Crystal; System; Method; Remark; Result
thermal atomic layer deposition of CoSi2 on the Co/Si-terminated (110) surface of CoSi2 by sequential exposure to Co(acac)2, SiHCl3 and H2; doses: 10 Pa for 2 s then 100 Pa for 10 s then 100 Pa for 10 s, with 5 s purges, acac: acetylacetonate; a mean-field microkinetic model on optB88-vdW//rev-vdW-DF2 (worse than guessing on published processes); "this model missed its lab check; the model has no sink for the precursor's carbon, so any that stays limits growth; some by-products' volatility is assumed; saturation is unsure, as dense layers rebuild the surface; no growth of CoSi2, with solid SiO2 favoured; that may be false, as this functional puts deposition too far uphill"; "net Co growth per cycle (100 °C) 0.00 atoms/nm²; net Si growth per cycle (100 °C) -0.0080 atoms/nm²"
thermal atomic layer deposition of Co on Co(0001) from CoCl2 and Al(CH3)3, with CoCl2 dosed first; doses: 10 Pa for 2 s then 100 Pa for 10 s, with 5 s purges; a mean-field microkinetic model on RPBE//rev-vdW-DF2 (worse than guessing on published processes); "this model missed its lab check; growth may be false or begin too cold, as the functionals may put it too far downhill; saturation is unsure, as dense layers rebuild the surface; no growth of Co"; net Co growth per cycle (100 °C) 0.00 atoms/nm²
thermal ALD of CoSi on Co/Si-terminated CoSi(100) from CoCp2, then SiH3Cl; doses: 10 Pa for 2 s then 100 Pa for 10 s, with 5 s purges; a mean-field microkinetic model on RPBE//rev-vdW-DF2 (worse than guessing on published processes); "this model missed its lab check; growth from the precursor alone may be false; the model has no sink for the precursor's carbon, so any that stays limits growth; some by-products' volatility is assumed; no growth of CoSi, with solid C favoured; that may be false, as this functional puts deposition too far uphill"; "net Co growth per cycle (400 °C) 0.038 atoms/nm²; net Si growth per cycle (400 °C) 0.077 atoms/nm²"